DFT results

Fe6NiPtB8 in C2 by DFT (PBEsol) → ρ 8.599 g/cc, average nearest-neighbor distance ⟨dNN⟩ 1.965 Å, unit-cell parameter a 4.192 Å, length of lattice vector b 14.85 Å, unit-cell edge length c 4.190 Å, lattice angle β of the conventional cell 90.22 deg
CuHgCo2S4 in P2/m by DFT (r2SCAN) → ρ 6.199 g/cc, average nearest-neighbor distance ⟨dNN⟩ 2.228 Å, mean bond length at the Hg site for 2-fold coordination 2.407 Å, mean bond length at the Cu site for 2-fold coordination 2.202 Å
Sn2CdPb2SeTe4 in Amm2 by DFT (r2SCAN) → ρ 7.077 g/cc, average nearest-neighbor distance ⟨dNN⟩ 3.005 Å, unit-cell parameter a 6.371 Å, length of lattice vector b 6.372 Å, unit-cell edge length c 31.29 Å, mean bond length at the Pb site for 6-fold coordination 3.214 Å
TaVCo in Ima2 by DFT (r2SCAN) → ρ 11.58 g/cc, average nearest-neighbor distance ⟨dNN⟩ 2.474 Å, unit-cell parameter a 4.840 Å, length of lattice vector b 5.909 Å, unit-cell edge length c 5.834 Å, mean bond length at the Ta site for 15-fold coordination 2.880 Å
ScAl3N4 in P-43m by hybrid DFT (HSE06) → ρ 3.327 g/cc, average nearest-neighbor distance ⟨dNN⟩ 1.931 Å, unit-cell parameter a 4.495 Å, mean bond length at the Al site for 4-fold coordination 1.915 Å, mean bond length at the Sc site for 4-fold coordination 2.047 Å
Ce4Te3SeF4 in I4mm by DFT (PBEsol) → ρ 7.193 g/cc, average nearest-neighbor distance ⟨dNN⟩ 2.734 Å, unit-cell parameter a 5.800 Å, unit-cell edge length c 15.07 Å, mean bond length at the Te site for 13-fold coordination 3.380 Å, mean bond length at the Se site for 13-fold coordination 3.347 Å
VS2 in R3m by r2SCAN+D3(BJ) → ρ 3.667 g/cc, average nearest-neighbor distance ⟨dNN⟩ 2.351 Å, mean bond length at the V site for 6-fold coordination 2.352 Å
CoNiB2 in Amm2 by DFT (r2SCAN) → ρ 7.453 g/cc, average nearest-neighbor distance ⟨dNN⟩ 1.930 Å, mean bond length at the Co site for 7-fold coordination 2.119 Å, mean bond length at the Ni site for 7-fold coordination 2.126 Å
Ca2TiSiSe2O12 in C2 by hybrid DFT (HSE06) → ρ 4.067 g/cc, average nearest-neighbor distance ⟨dNN⟩ 1.855 Å, unit-cell parameter a 11.22 Å, length of lattice vector b 8.435 Å, unit-cell edge length c 4.830 Å, lattice angle β of the conventional cell 115.3 deg
Nb4Cr4Sn in Imm2 by DFT (r2SCAN) → ρ 8.358 g/cc, average nearest-neighbor distance ⟨dNN⟩ 2.570 Å, unit-cell parameter a 3.093 Å, length of lattice vector b 9.168 Å, unit-cell edge length c 9.784 Å, mean bond length at the Nb site for 14-fold coordination 2.919 Å
ZnAlGaSe2S2 in P222 by DFT (PBEsol) → ρ 4.193 g/cc, average nearest-neighbor distance ⟨dNN⟩ 2.345 Å, unit-cell parameter a 5.286 Å, length of lattice vector b 5.292 Å, unit-cell edge length c 10.88 Å, mean bond length at the Ga site for 4-fold coordination 2.360 Å
Ti6Si2CN2 in C2 by DFT (r2SCAN) → ρ 4.410 g/cc, average nearest-neighbor distance ⟨dNN⟩ 2.150 Å, unit-cell parameter a 5.512 Å, length of lattice vector b 9.973 Å, unit-cell edge length c 5.568 Å, lattice angle β of the conventional cell 109.4 deg
GeGa2Te4 in I-4 by DFT (PBEsol) → ρ 5.315 g/cc, average nearest-neighbor distance ⟨dNN⟩ 2.670 Å, unit-cell parameter a 6.312 Å, unit-cell edge length c 11.33 Å, mean bond length at the Ga site for 4-fold coordination 2.639 Å
ScMo2In4 in I4/mmm by DFT (r2SCAN) → ρ 8.226 g/cc, average nearest-neighbor distance ⟨dNN⟩ 2.867 Å, unit-cell parameter a 7.068 Å, unit-cell edge length c 5.627 Å, mean bond length at the In site for 9-fold coordination 2.918 Å
LiAgCuPS4 in Aem2 by hybrid DFT (HSE06) → ρ 3.557 g/cc, average nearest-neighbor distance ⟨dNN⟩ 2.197 Å, unit-cell parameter a 7.947 Å, length of lattice vector b 7.788 Å, unit-cell edge length c 10.18 Å, mean bond length at the Ag site for 4-fold coordination 2.533 Å
Fe5Co4Si3 in Imm2 by DFT (PBEsol) → ρ 7.795 g/cc, average nearest-neighbor distance ⟨dNN⟩ 2.393 Å, unit-cell parameter a 3.919 Å, length of lattice vector b 11.76 Å, unit-cell edge length c 5.541 Å, mean bond length at the Fe site for 8-fold coordination 2.398 Å
CaPb4TeSe4 in I4/m by hybrid DFT (HSE06) → ρ 7.274 g/cc, average nearest-neighbor distance ⟨dNN⟩ 3.017 Å, unit-cell parameter a 9.825 Å, unit-cell edge length c 6.207 Å, mean bond length at the Te site for 6-fold coordination 3.171 Å, mean bond length at the Se site for 6-fold coordination 3.092 Å
Ba4SO3 in Cmce by hybrid DFT (HSE06) → ρ 5.491 g/cc, average nearest-neighbor distance ⟨dNN⟩ 2.671 Å, unit-cell parameter a 8.163 Å, length of lattice vector b 13.29 Å, unit-cell edge length c 7.020 Å, mean bond length at the O site for 6-fold coordination 2.848 Å
Ti4Fe2Ir4Pd2ZnGa3 in Fmm2 by DFT (r2SCAN) → ρ 11.61 g/cc, average nearest-neighbor distance ⟨dNN⟩ 2.601 Å, unit-cell parameter a 8.234 Å, length of lattice vector b 8.249 Å, unit-cell edge length c 13.14 Å, mean bond length at the Zn site for 14-fold coordination 2.810 Å
Cd2STe in I-42d by hybrid DFT (HSE06) → ρ 5.314 g/cc, average nearest-neighbor distance ⟨dNN⟩ 2.634 Å, unit-cell parameter a 6.227 Å, unit-cell edge length c 12.40 Å, mean bond length at the Te site for 4-fold coordination 2.826 Å
KNa3H4 in Pm-3m by DFT (PBEsol) → ρ 1.445 g/cc, average nearest-neighbor distance ⟨dNN⟩ 2.525 Å, unit-cell parameter a 5.050 Å, mean bond length at the K site for 6-fold coordination 2.525 Å, mean bond length at the Na site for 6-fold coordination 2.525 Å
Co2PdPtNi5 in Cm by DFT (r2SCAN) → ρ 11.20 g/cc, average nearest-neighbor distance ⟨dNN⟩ 2.472 Å, unit-cell parameter a 10.76 Å, length of lattice vector b 3.630 Å, unit-cell edge length c 5.705 Å, lattice angle β of the conventional cell 108.5 deg
Al3Ga2P5 in Imm2 by DFT (r2SCAN) → ρ 3.055 g/cc, average nearest-neighbor distance ⟨dNN⟩ 2.364 Å, unit-cell parameter a 3.865 Å, length of lattice vector b 19.32 Å, unit-cell edge length c 5.463 Å, mean bond length at the Ga site for 4-fold coordination 2.365 Å
ScCo2Al in Pm-3m by DFT (r2SCAN) → ρ 6.044 g/cc, average nearest-neighbor distance ⟨dNN⟩ 2.511 Å, mean bond length at the Sc site for 8-fold coordination 2.627 Å